Simulation summary

the (100) tetragonal PtThGe2Si surface (I4mm) was studied in r2SCAN+rVV10, where its work function equals 4.1 eV.
Within r²SCAN, the (107) surface of Mg3Pd2Au2 (I4/mmm) is found to have a work function of 4.2 eV.
Within r²SCAN, the (100) tetragonal Sn2Pt2La surface (P4/nmm) is found to have a work function of 4.1 eV.
the (001) tetragonal Co2CaSi2 surface (I4/mmm) (different cut, spin-unpolarized) was studied in r²SCAN, where its work function equals 1.9 eV.
Within r²SCAN, the (103) surface of PdPt4Si (I4/mcm) is found to have a work function of 5.4 eV.
Within r²SCAN, the (100) cubic Be4P6N12Se surface (I-43m) is found to have a work function of 6.3 eV.
the (110) cubic La2P surface (Fm-3m) was studied in r2SCAN+rVV10, where its work function equals 2.8 eV.
Within r²SCAN, the (103) tetragonal Ni2SrGe2 surface (I4/mmm) (spin-unpolarized) is found to have a work function of 3.5 eV.
the (11-20) hexagonal OsTh2 surface (P6/mmm) was studied in r2SCAN+rVV10, where its work function equals 2.7 eV.
In the lab, NbN (phase not stated) shows a work function of 3.92 eV. Within PBE, the (10-12) δ′-NbN surface is found to have a work function of 3.4 eV.
The (211) surface of B2 HfRu (Pm-3m) was studied in PBE, where its work function equals 3.5 eV.
The (111) surface of SrRh2B2 (Fddd) was studied in r²SCAN, where its work function equals 2.6 eV.
the (100) orthorhombic PtMg2 surface (Pnma) was studied in r²SCAN, where its work function equals 3.4 eV.
Within PBE, the (001) orthorhombic NiTh surface (Pnma) (spin-unpolarized) is found to have a work function of 3.0 eV.
The (101) surface of La2RuIr (I4/mmm) was studied in r2SCAN+rVV10, where its work function equals 3.0 eV.
the (112) orthorhombic Bi3Tl3Ca2 surface (Pmmm) was studied in r2SCAN+rVV10, where its work function equals 3.8 eV.